DFT results

| Crystal | Space group | Case | Functional | Result |
|---|---|---|---|---|
| Ca$_{3}$Fe$_{2}$C$_{2}$H | I$\bar{4}$m2 | - | DFT (r2SCAN) | average volume per atom 17.2 A^3/atom |
| Mn1 Na2 O5 Sc2 | P3m1 | - | DFT (r2SCAN) | net magnetic moment μ 0.00 μ_B/atom |
| Ta2WSi | P42/nbc | (100) surface | DFT (r2SCAN) | surface energy σ 2.98 J/m2 |
| Cu1 Li1 Te1 | P6$_{3}$mc | - | hybrid DFT (HSE06) | calculated bandgap 1.95 eV |
| Co2 O24 P6 Ti3 V1 | R3 | - | r2SCAN+U | average volume per atom 12.2 A^3/atom |
| Ge1 Ti7 | C2/m | no spin | DFT (r2SCAN) | formation energy from the elements -0.16 eV atom⁻¹ |
| Fe6Co2Rh3Ga | P2/m | - | DFT (r2SCAN) | crystal density 9.13 g cm⁻³; ΔE vs. competing phases 70 meV/atom; cohesive energy of the solid 4.96 eV atom⁻¹; density of states at the Fermi level 0.22 per eV per atom |
| La2 O5 Sn1 | P2$_{1}$/c | - | r2SCAN+rVV10 | average volume per atom 13.8 A^3/atom |
| Tl2MoO6 | I41/a | - | DFT (r2SCAN) | crystal density 8.66 g cm⁻³; ΔE vs. competing phases 29 meV/atom; cohesive energy of the solid 4.31 eV atom⁻¹ |
| Al5 Be20 Mn3 Ni2 | Imm2 | - | DFT (r2SCAN) | crystal density 3.59 g cm⁻³; ΔE vs. competing phases -18 meV/atom; cohesive energy of the solid 4.02 eV atom⁻¹; density of states at the Fermi level 0.27 per eV per atom |
| Ni1 Te2 Ti1 | Pmna | - | r2SCAN+rVV10 | formation energy from the elements -0.67 eV atom⁻¹ |
| L12 Fe$_{3}$Ge | - | (110) face | DFT (r2SCAN) | work function Φ 4.03 eV |
| Be2 O4 Ti1 | C2/c | - | hybrid DFT (HSE06) | calculated bandgap 4.32 eV |
| CoZnPF | Cmc21 | - | r2SCAN+rVV10 | average volume per atom 12.1 A^3/atom |
| Ga3Te2 | P-3m1 | - | r2SCAN+rVV10 | average volume per atom 28.6 A^3/atom |
| F7 Sc1 Zr1 | Cmcm | (130) face | r2SCAN+rVV10 | surface energy σ 0.45 J/m2 |